Computed values

TeS2 [C2] was studied in HSE06+D3, where its shortest distance from Te to another atom equals 2.417 Å.